Computed values

[r²SCAN] interstitial H near the interface of HfO2/SiO2 on Si(001) (model 2), 0.6 Å into the Si from interface 4, the lower (001) face of Si against SiO2, bonded to 1 O at charge +1, bonded to 1 Hf + 1 Si at charge -1, Fermi level at the VBM of Si, against H2 molecules (remark: one site in one model; not checked against measurements): defect formation energy in charge state 0 = 1.43 eV
[PBEsol on HSE06 geometries] GaN, Ca_Ga-Mn_Ga complex, charge 0, spin 3/2, about Cs symmetry, nucleus: Ga with 4 N at 1.92 to 1.97 Å, 3.23 Å from the atom with the most spin, mean of 2 alike (remark: the sign means little, as η is near 1): ⁶⁹Ga quadrupole coupling constant = 15.8 MHz
[LAK ΔSCF on r²SCAN geometries] non-crystalline In–Ga–Zn oxide with [In]:[Ga]:[Zn] = 2:1:1, Ga atom (with a share of the trapped electrons; neighbours O at 1.86, 1.91 and 1.91 Å; nearest metal Ga at 2.41 Å; 1.0 Å from the defect) at an O vacancy with one H 2.2 Å away (charge -1; as H on metal; the missing O was bonded to 1 In and 2 Ga; the metals nearest to the vacant site are Ga at 1.0 Å, Ga at 1.8 Å, In at 2.7 Å, In at 3.0 Å and Zn at 3.4 Å) (remark: not checked against measurements; a learned potential made the glass; metals trap two of the electrons, and in HSE06 such forms are almost never as stable as charge +1; without the cell's charged background, about 0.2 eV higher per unit of positive charge): EB(Ga 2p) − ⟨EB(Ga 2p, defect-free film)⟩ = -0.53 eV
[PBEsol on HSE06 geometries] alpha-Al2O3, Ca_Al-v_O complex, charge +2, spin 1/2, about C1 symmetry, nucleus: Al with 6 O at 1.85 to 1.95 Å, 1.94 Å from the atom with the most spin (remark: the isotropic part lacks core polarization): ²⁷Al isotropic hyperfine coupling constant = -12.9 MHz, axial part b of the aluminum-27 hyperfine interaction (A∥ = A_iso + 2b) = 0.64 MHz